Computed values

Within DFT (LDA), MnPt7 (R-3m) is found to have a magnetization M of 0.00 Bohr magnetons per atom.